Simulation summary

| Compound | System | Method | Remark | Result |
|---|---|---|---|---|
| gaseous CoMe(CO) | name: carbonyl(methyl)cobalt | ωB97M-V//ωB97X-D3(BJ) | spin-contaminated | E(anion, optimized) − E(anion, neutral geometry) -0.23 eV |
| gaseous ZrCl(OMe) | name: chloro(methoxo)zirconium | ωB97M-V//ωB97X-D3(BJ) | a ground state's spin is unsure | E(anion, optimized) − E(anion, neutral geometry) -0.13 eV |
| gaseous Ru(OH) | name: hydroxoruthenium | ωB97M-V//ωB97X-D3(BJ) | a ground state's spin is unsure; not a one-electron transition, so may not be a spectrum's first strong band | E(anion, optimized) − E(anion, neutral geometry) -0.10 eV |
| gaseous Fe(C4H6) | name: (butadiene)iron | ωB97M-V//ωB97X-D3(BJ) | a ground state's spin is unsure; spin-contaminated | E(anion, optimized) − E(anion, neutral geometry) -0.05 eV |
| gaseous InCl3(CO) | name: carbonyltrichloroindium | ωB97M-V//ωB97X-D3(BJ) | the ion is at best metastable | E(anion, optimized) − E(anion, neutral geometry) -1.45 eV |
| gaseous MnH(CO)2 | name: dicarbonylhydridomanganese | ωB97M-V//ωB97X-D3(BJ) | a ground state's spin is unsure; spin-contaminated | E(anion, optimized) − E(anion, neutral geometry) -0.37 eV |
| gaseous ZrMeCl | name: chloro(methyl)zirconium | ωB97M-V//ωB97X-D3(BJ) | a ground state's spin is unsure | E(anion, optimized) − E(anion, neutral geometry) -0.11 eV |
| gaseous IrH2 | name: iridium dihydride | ωB97M-V//ωB97X-D3(BJ) | a ground state's spin is unsure | E(anion, optimized) − E(anion, neutral geometry) 0.00 eV |
| gaseous Cu(OH)(dmap) | name: (1-dimethylamino-2-propoxo)(hydroxo)copper | ωB97M-V//ωB97X-D3(BJ) | - | anion energy at the rearranged equilibrium geometry minus that at the neutral geometry -0.74 eV |
| gaseous RhOBr | name: bromooxorhodium | ωB97M-V//ωB97X-D3(BJ) | - | E(anion, optimized) − E(anion, neutral geometry) -0.61 eV |
| gaseous W(CO)2(NO) | name: dicarbonyl(nitrosyl)tungsten | ωB97M-V//ωB97X-D3(BJ) | a ground state's spin is unsure; spin-contaminated | E(anion, optimized) − E(anion, neutral geometry) -0.10 eV |
| gaseous CrCl | name: chromium monochloride | ωB97M-V//ωB97X-D3(BJ) | a ground state's spin is unsure | E(anion, optimized) − E(anion, neutral geometry) -0.10 eV |